Computed values

Task: estimate the RPBE//rev-vdW-DF2 result for TaCl₅ on CH₃CH(CH₂)CH₃-covered, Al-terminated Al₃Ta(110) (CH₃CH(CH₂)CH₃ coverage 3.6 nm⁻²) (A = 1.4 nm²) (remark: a rough estimate, and no saddle; the path's top lies elsewhere).
Answer: penetration barrier through the adlayer, relative to the gas-phase molecule 3.41 eV